First-principles data

With PBE, we obtain for magnesium oxide in P6$_3$mc a G$_H$ of 48.38 GPa, a Hill Young's modulus E$_H$ of 127.2 GPa, a C11 of 184.1 GPa, a C12 of 96.88 GPa and a C13 of 66.60 GPa. As measured, MgO (Fm-3m) has a Young's modulus of 332 GPa (298 K, Irtran 5). As measured, MgO (periclase, Fm-3m) has a shear modulus of 130.8 GPa (single crystal, 298 K, Hill average from single-crystal moduli).
With PBE0@PBE, we obtain for ordered As$_2$S$_{1.5}$Se$_{1.5}$ in Cm (-2.25% isotropic strain within the (100) plane) a calculated band gap E$_g$ of 1.55 eV. Experiment gives unstrained As2S1.5Se1.5 (amorphous) an optical gap of 2.0 eV.